B4MoTa2Ti3 (space group Amm2) was studied in DFT-r2SCAN, where its E_f equals -0.71 eV/atom. Within DFT-r2SCAN, the (110) facet of As12Rh4Sr (space group Im-3) is found to have a γ_surf of 0.86 J m⁻². Within DFT-r2SCAN, Ti2NbC2 (space group C2/m) is found to have a G of 129 GPa and an elastic modulus of 321 GPa. A neutral Cd monovacancy in ordered Mg0.25Cd0.75Te (space group P-43m) was studied in r2SCAN+rVV10, where its change in total cell magnetization due to one vacancy equals 1.18 Bohr magnetons. Within DFT-HSE06, Ag2GeMgO4 (space group Pc) is found to have a calculated minimum direct band gap of 2.29 eV. Within DFT-r2SCAN, the (112) facet of B4Ta2Ti (space group Immm) is found to have a ΔE_ads of undissociated H2 at the r²SCAN level of -0.49 eV. Within a learned potential, on slabs that it relaxed and DFT didn't, NTiZr2 (space group Immm) is found to have a weighted surface energy ⟨γ⟩ from the Wulff construction (slabs optimised with an ML potential, not with DFT) of 2.25 J m⁻², an area fraction of the dominant facet family in the Wulff shape (MLIP-relaxed slabs, no DFT relaxation) of 34 %, a Wulff shape flatness (MLIP-relaxed slabs, no DFT relaxation) of 1.09, an equilibrium crystal shape (ECS) elongation from MLFF-relaxed slabs without DFT relaxation of 1.03 and a Wulff particle sphericity Ψ (surface slabs relaxed by a machine-learning force field, not DFT) of 0.93. Mg2P2Zn (space group P3m1) was studied in r2SCAN+rVV10, where its G equals 37 GPa and its elastic modulus equals 94 GPa. Within the study of a defect (r2SCAN, against HSE06's band edges), an O interstitial in B9MgN (space group R-3m) is found to have a defect formation enthalpy at mid-gap E_F under the growth conditions most favourable to the defect of 3.04 eV and a ΔE_f of the interstitial (E_F at mid-gap, μ of the pure element) of -1.65 eV. Ca5Co3Si4O16 (space group P-1) was studied in r2SCAN+U, where its G equals 52 GPa and its elastic modulus equals 134 GPa. AuMgZn (space group Cmcm) was studied in a learned potential, on slabs that it relaxed and DFT didn't, where its weighted surface energy ⟨γ⟩ from the Wulff construction (slabs optimised with an ML potential, not with DFT) equals 1.16 J m⁻², its area fraction of the dominant facet family in the Wulff shape (MLIP-relaxed slabs, no DFT relaxation) equals 30 %, its Wulff shape flatness (MLIP-relaxed slabs, no DFT relaxation) equals 1.177, its equilibrium crystal shape (ECS) elongation from MLFF-relaxed slabs without DFT relaxation equals 1.06 and its Wulff particle sphericity Ψ (surface slabs relaxed by a machine-learning force field, not DFT) equals 0.96. BEuRh3 (space group Pm-3m) was studied in r2SCAN+rVV10, where its maximum local magnetic moment equals 6.48 Bohr magnetons, its μ_0M_s equals 0.87 T, its abs(P(E_F)) equals 70 % and its energy of the lowest non-ferromagnetic order relative to the ferromagnetic state equals 45 meV per magnetic atom.